Computed values

orthorhombic In4Au3Sb2 in Immm, no. 71 | PBEsol | bulk modulus 76 GPa
orthorhombic AlGaPt2Sr2 in Ibam, no. 72 | PBEsol | bulk modulus 61 GPa
TaV2Ga in P4/mmm | PBEsol | bulk modulus 186 GPa
orthorhombic FeReP in Pnma, no. 62 | PET-OMat-S (machine-learned potential) | bulk modulus 277 GPa
tetragonal Mn2CrSi in P4/mmm, no. 123 | MACE-MPA-0 (machine-learned potential) | bulk modulus 170 GPa
trigonal Co3Ru5 in P3m1, no. 156 | r2SCAN (remark: doubtful) | bulk modulus 274 GPa
Ni4Pt4Cu in I4/mmm | EAM (force field) | bulk modulus 202 GPa
triclinic CoZn3Te4O12 in P-1, no. 2 | r2SCAN | bulk modulus 88 GPa
monoclinic InYSe3 in P2_1/m, no. 11 | SevenNet-0 (machine-learned potential) | bulk modulus 18 GPa
orthorhombic Zn3Pt2Pd2Mn in Pmmm, no. 47 | r2SCAN | bulk modulus 173 GPa
cubic AlCoRuHf in F-43m, no. 216 | PBEsol | bulk modulus 204 GPa
monoclinic PtPd3Co4 in Cm, no. 8 | PET-OMat-S (machine-learned potential) | bulk modulus 174 GPa